Simulation summary

Calculations on neutral antisite Ge on the Ni sublattice (next to 1 Ge, 4 Ni and 5 Si) in Ni₃GeSi₂ (space group P2₁/m) (24-atom supercell) with HISS yield an average DOS within approximately ±0.4 eV of the Fermi level of 0.308 states/eV per atom.